Crystal; Space group; System; Functional; Remark; Result
Al5GaAs6; Pmm2, No. 25; biaxial ε∥ = +3%, (001) plane; PET-OMat-S+D3(BJ) (machine-learned potential); -; "energy difference ΔE with respect to the unstrained lattice 13.03 meV atom⁻¹; direction-averaged in-plane stress σip (positive for tension) 2.978 GPa"
ordered ZnSe0.5Te0.5; P2, No. 3; biaxial ε∥ = +2.4%, (100) plane; PBEsol; -; "energy difference ΔE with respect to the unstrained lattice 8.536 meV atom⁻¹; direction-averaged in-plane stress σip (positive for tension) 2.442 GPa"
ilmenite-type SnMnO3; -; -2.25% biaxial strain in (0001), no Poisson relaxation; rigid-ion Morse (force field); -; "energy difference ΔE with respect to the unstrained lattice 14.88 meV atom⁻¹; direction-averaged in-plane stress σip (positive for tension) -9.139 GPa"
VGaC2; P3m1, No. 156; +3.6% biaxial strain in (0001), no Poisson relaxation; PET-MAD-S 1.6 (machine-learned potential); -; "energy difference ΔE with respect to the unstrained lattice 40.68 meV atom⁻¹; direction-averaged in-plane stress σip (positive for tension) 13.86 GPa"
CeBaNCl3; Ima2, No. 46; biaxial ε∥ = +2.4%, (001) plane; PET-OMat-S (machine-learned potential); -; "energy difference ΔE with respect to the unstrained lattice 5.193 meV atom⁻¹; direction-averaged in-plane stress σip (positive for tension) 1.019 GPa"
ordered Mg0.25Zn0.75O; Cm, No. 8; +1% [001] uniaxial strain; rigid-ion Morse (force field); -; "energy difference ΔE with respect to the unstrained lattice 0.352 meV atom⁻¹; stress along the uniaxial loading direction (positive for tension) 0.970 GPa"
ordered Hf0.5Zr1.5Au3In3; I-42m, No. 121; biaxial ε∥ = -1.6%, (001) plane; r2SCAN; doubtful; energy difference ΔE with respect to the unstrained lattice 5.461 meV atom⁻¹
zincblende ZnSe; F-43m, No. 216; biaxial ε∥ = +1%, (001) plane; Stillinger-Weber (force field); -; "energy difference ΔE with respect to the unstrained lattice 1.319 meV atom⁻¹; direction-averaged in-plane stress σip (positive for tension) 0.937 GPa"
Ti2ZrGeO8; Cm, No. 8; [100], [010] shear strain component = +1.5%; PET-OMat-S (machine-learned potential); -; "energy difference ΔE with respect to the unstrained lattice 0.242 meV atom⁻¹; shearing stress 0.435 GPa"
YLuV2O8; I-4m2; +2% biaxial strain in the (001) plane; PBE; -; "energy difference ΔE with respect to the unstrained lattice 6.782 meV atom⁻¹; direction-averaged in-plane stress σip (positive for tension) 4.135 GPa"
ordered In0.25Ga0.75N; P3m1, No. 156; -2% [0001] uniaxial strain; GFN1-xTB (tight binding); -; "energy difference ΔE with respect to the unstrained lattice 2.896 meV atom⁻¹; stress along the uniaxial loading direction (positive for tension) -3.308 GPa"
ordered Mg0.5Zn0.5O; P-6m2, No. 187; -1.5% biaxial strain in (10-10), no Poisson relaxation; PBEsol; -; "energy difference ΔE with respect to the unstrained lattice 5.439 meV atom⁻¹; direction-averaged in-plane stress σip (positive for tension) -5.001 GPa"
ordered Hf0.5Zr0.5O2; Pmmn, No. 59; biaxial ε∥ = -1%, (001) plane; PET-OMAD-S+D3(BJ) (machine-learned potential); -; "energy difference ΔE with respect to the unstrained lattice 3.961 meV atom⁻¹; direction-averaged in-plane stress σip (positive for tension) -6.025 GPa"
Al6ZnPd; Pmmm, No. 47; -3% [100] uniaxial strain; PET-MAD-S 1.6 (machine-learned potential); -; "energy difference ΔE with respect to the unstrained lattice 4.432 meV atom⁻¹; stress along the uniaxial loading direction (positive for tension) -3.391 GPa"
AgO4I; I-42m, No. 121; biaxial ε∥ = +1.6%, (001) plane; PBE+D3(BJ); -; "energy difference ΔE with respect to the unstrained lattice 1.529 meV atom⁻¹; direction-averaged in-plane stress σip (positive for tension) 0.969 GPa"
Ti2PbSrO6; P4/mmm, No. 123; biaxial ε∥ = -1%, (001) plane; r2SCAN; -; "energy difference ΔE with respect to the unstrained lattice 3.034 meV atom⁻¹; direction-averaged in-plane stress σip (positive for tension) -3.881 GPa"
cubic AlF3; -; biaxial ε∥ = -3%, (001) plane; LDA; -; "energy difference ΔE with respect to the unstrained lattice 28.09 meV atom⁻¹; direction-averaged in-plane stress σip (positive for tension) -13.38 GPa"
AlBN2; Pmc2_1, No. 26; +1% [100] uniaxial strain; PBEsol; -; "energy difference ΔE with respect to the unstrained lattice 1.078 meV atom⁻¹; stress along the uniaxial loading direction (positive for tension) 4.465 GPa"
Zn2SnGeO6; R3; +1.5% biaxial strain in the (0001) plane; LDA; doubtful: it includes the strain energy of another functional's geometry; energy difference ΔE with respect to the unstrained lattice 23.94 meV atom⁻¹
MgSiNSb; P3m1, No. 156; -1% [0001] uniaxial strain; revPBE; -; "energy difference ΔE with respect to the unstrained lattice 0.645 meV atom⁻¹; stress along the uniaxial loading direction (positive for tension) -1.031 GPa"
MoNbO5; Amm2, No. 38; biaxial ε∥ = -0.75%, (001) plane; CHGNet 0.3.0 (machine-learned potential); -; "energy difference ΔE with respect to the unstrained lattice 1.560 meV atom⁻¹; direction-averaged in-plane stress σip (positive for tension) -2.308 GPa"
HgPd5; P3m1, No. 156; biaxial ε∥ = -1%, (11-20) plane; PBE; -; "energy difference ΔE with respect to the unstrained lattice 1.232 meV atom⁻¹; direction-averaged in-plane stress σip (positive for tension) -1.322 GPa"
YBiO2Te; I4mm, No. 107; +2.4% axial strain along [100] at fixed cross-section; PET-OMat-S+D3(BJ) (machine-learned potential); -; "energy difference ΔE with respect to the unstrained lattice 8.475 meV atom⁻¹; stress along the uniaxial loading direction (positive for tension) 4.850 GPa"
Ni2PtCo2; R3m, No. 160; biaxial ε∥ = +1.2%, (0001) plane; EAM (force field); -; "energy difference ΔE with respect to the unstrained lattice 3.265 meV atom⁻¹; direction-averaged in-plane stress σip (positive for tension) 3.575 GPa"
Sc4IrCuAl2; R-3m; +1% biaxial strain in the (0001) plane; SevenNet-0 (machine-learned potential); -; "energy difference ΔE with respect to the unstrained lattice 1.462 meV atom⁻¹; direction-averaged in-plane stress σip (positive for tension) 1.274 GPa"
ordered Mg0.25Cd0.75S; Amm2, No. 38; -4.5% [001] uniaxial strain; PBE; -; "energy difference ΔE with respect to the unstrained lattice 4.319 meV atom⁻¹; stress along the uniaxial loading direction (positive for tension) -1.096 GPa"
MgTi2O4; Fd-3m; +2% biaxial strain in the (001) plane, other dimensions held; PBEsol; doubtful; "energy difference ΔE with respect to the unstrained lattice 9.561 meV atom⁻¹; direction-averaged in-plane stress σip (positive for tension) 7.347 GPa"
BiLiCs2Br6; Fm-3m, No. 225; +1% [111] uniaxial strain; MACE-MPA-0 (machine-learned potential); -; "energy difference ΔE with respect to the unstrained lattice 0.239 meV atom⁻¹; stress along the uniaxial loading direction (positive for tension) 0.206 GPa"
SiGeC14; Imm2; -0.75% biaxial strain in the (100) plane; PBE; -; "energy difference ΔE with respect to the unstrained lattice 2.172 meV atom⁻¹; direction-averaged in-plane stress σip (positive for tension) -6.380 GPa"
fluorite-type CoSi2; -; +1% [111] uniaxial strain; PET-OMAD-S (machine-learned potential); -; "energy difference ΔE with respect to the unstrained lattice 0.898 meV atom⁻¹; stress along the uniaxial loading direction (positive for tension) 2.416 GPa"
SnTiS4; Imma, No. 74; biaxial ε∥ = +0.75%, (100) plane; PET-OMAD-S (machine-learned potential); -; "energy difference ΔE with respect to the unstrained lattice 0.649 meV atom⁻¹; direction-averaged in-plane stress σip (positive for tension) 0.663 GPa"
InLa3; P6_3/mmc, No. 194; biaxial ε∥ = -1.2%, (10-10) plane; PET-OMat-S (machine-learned potential); -; "energy difference ΔE with respect to the unstrained lattice 1.325 meV atom⁻¹; direction-averaged in-plane stress σip (positive for tension) -0.606 GPa"